First-principles data

crystal & space group & method & result \\
\hline
K$_{7}$Ag$_{3}$O$_{8}$ & No. 1 & r2SCAN shifted to the HSE06 gap & long-wavelength refractive index 1.94; ion-clamped dielectric constant 3.76; optical constant n at 589 nm 2.06; zero-frequency electronic birefringence Δn(0) 0.489; 589 nm birefringence 0.652; threshold energy for direct absorption of 1 per micrometer 2.87 eV \\
Tl2PtBrCl3 & Amm2 & r2SCAN+rVV10 shifted to the HSE06 gap & long-wavelength refractive index 2.03; ion-clamped dielectric constant 4.11; optical constant n at 589 nm 2.09; zero-frequency electronic birefringence Δn(0) 0.104; 589 nm birefringence 0.113; threshold energy for direct absorption of 1 per micrometer 4.44 eV \\
CaYPuO$_{6}$ & No. 163 & r2SCAN shifted to the HSE06 gap & long-wavelength refractive index 2.12; ion-clamped dielectric constant 4.49; optical constant n at 589 nm 2.22; zero-frequency electronic birefringence Δn(0) 0.177; 589 nm birefringence 0.199; Abbe number 13 \\
BiF4 & I4/mmm & r2SCAN+rVV10 shifted to the HSE06 gap & long-wavelength refractive index 1.80; ion-clamped dielectric constant 3.24; optical constant n at 589 nm 1.93; zero-frequency electronic birefringence Δn(0) 0.170; 589 nm birefringence 0.292; threshold energy for direct absorption of 1 per micrometer 2.80 eV \\